Computed values

compound & symmetry & functional & result \\
\hline
La4SbTe3 & I4/mmm & r2SCAN+rVV10 & average Bader volume of La 24.7 Å3; average Bader volume of Sb 44.6 Å3; average Bader volume of Te 42.8 Å3 \\
monoclinic praseodymium aluminum borate & - & DFT (r2SCAN) & average Bader volume of Pr 16.1 Å3; average Bader volume of Al 3.2 Å3; average Bader volume of B 1.4 Å3; average Bader volume of O 12.8 Å3 \\
intermetallic Zr$_{2}$Ir$_{2}$Au & P4/mbm & DFT (r2SCAN) & average Bader volume of Zr 12.6 Å3; average Bader volume of Ir 21.9 Å3; average Bader volume of Au 22.6 Å3 \\
C2H5N4O3PZn & P21/c & r2SCAN+rVV10 & average Bader volume of Zn 11.0 Å3; average Bader volume of C 5.5 Å3; average Bader volume of P 3.7 Å3; average Bader volume of O 16.7 Å3; average Bader volume of N 18.2 Å3; average Bader volume of H 4.1 Å3 \\
intermetallic SrFeAl$_{4}$ & Pmma & DFT (r2SCAN) & average Bader volume of Sr 19.6 Å3; average Bader volume of Fe 31.5 Å3; average Bader volume of Al 16.3 Å3 \\
intermetallic ScPt$_{6}$Cu$_{5}$ & P2/m & DFT (r2SCAN) & average Bader volume of Sc 8.9 Å3; average Bader volume of Pt 17.8 Å3; average Bader volume of Cu 10.5 Å3 \\
C$_{32}$H$_{28}$Cl$_{2}$CuN$_{4}$O$_{2}$ & P-1 & r2SCAN+rVV10 & average Bader volume of N 11.3 Å3; average Bader volume of H 6.5 Å3; average Bader volume of Cu 11.0 Å3; average Bader volume of C 10.0 Å3; average Bader volume of O 16.6 Å3; average Bader volume of Cl 32.6 Å3 \\
Sc2ZnGe2 & P4/mbm & DFT (r2SCAN) & average Bader volume of Sc 11.9 Å3; average Bader volume of Zn 19.3 Å3; average Bader volume of Ge 23.7 Å3 \\